First-principles data

| Crystal | Symmetry | System | expt. | Functional | Remark | Heat of formation [eV/atom] |
|---|---|---|---|---|---|---|
| Li2In2Sn2Sb3As | Fmm2 | - | - | PBE | - | -0.13 |
| TiV2MoN4 | P3m1 | P3m1 order with 4% unlike pairs | - | SevenNet-l3i5 (machine-learned potential) | - | -1.02 |
| PbMoO5 | Amm2 | - | - | LDA | doubtful: it includes the strain energy of another functional's geometry | -1.67 |
| PbSi2CGe2 | P3m1 | - | - | PET-MAD-S 1.6 (machine-learned potential) | - | 0.35 |
| ZrTi2HfSi4 | Pmmm | - | - | PBE | - | -0.49 |
| AlBNAs | P3m1 | - | - | r2SCAN | - | -0.70 |
| ZrNbN2 | P-6m2 | - | - | LDA | - | -1.84 |
| cubic Laves phase Al2Lu | - | - | - | MACE-MPA-0 (machine-learned potential) | - | -0.49 |
| lacunar spinel GaMo4Se8 | - | - | - | PW91 | doubtful: it includes the strain energy of another functional's geometry | -0.59 |
| PbTiS3 | R3m | - | - | LDA | - | -1.02 |
| AlTa6Sb | Pm-3 | - | - | rSCAN | - | -0.15 |
| Zn3Gd2Be3Sb3 | P-62m | - | - | PBE+U | - | -0.16 |
| FeGaAg2Te4 | I-4 | - | - | PBEsol | doubtful: it includes the strain energy of another functional's geometry | -0.03 |
| Ga5P4As | I-4m2 | - | - | SevenNet-0 (machine-learned potential) | - | -0.41 |
| Pd3Ru3Sc2C2 | P-4m2 | - | - | PET-OMat-S (machine-learned potential) | - | -0.27 |
| Fe2Mn | Cmmm | - | - | MS2 | doubtful: it includes the strain energy of another functional's geometry | 0.05 |
| Zn4SSeTe2 | Pm | - | - | r2SCAN | doubtful: it includes the strain energy of another functional's geometry | -0.69 |
| AuCuSn2 | C2/m | - | - | PBEsol | doubtful: it includes the strain energy of another functional's geometry | -0.07 |
| SnGe2Si3N8 | C2 | - | - | LDA | doubtful: it includes the strain energy of another functional's geometry | -0.73 |
| Hf2Ti3C5 | R-3m | - | - | PET-MAD-S 1.6 (machine-learned potential) | - | -1.05 |
| marcasite FeTe2 | Pnnm | - | formation enthalpy = -17.2 kcal/mol (298 K) | SCAN | doubtful: it includes the strain energy of another functional's geometry | -0.17 |
| RbGaH4 | I-4m2 | - | - | PBEsol | - | -0.12 |
| Al7SrCaGe | P4mm | - | - | rSCAN | doubtful: it includes the strain energy of another functional's geometry | -0.28 |
| B4NPSb2 | R3m | - | - | PET-MAD-S 1.6 (machine-learned potential) | - | 0.39 |